Compound; Symmetry; Method; m*_DOS (electrons) [m_e]; Effective DOS Nc (T = 300 K) [cm⁻³]; gap to the next-higher conduction band in the same spin channel [eV]; Opposite-spin CB edge relative to the overall CB minimum [eV]; Hole effective mass mh* [m_e]; mh* (DOS) [m_e]
NaEuCl₄; P2/c; r²SCAN+rVV10; 4.1; 2.1e+20; 0.05; 4.09; 2.9; 2.4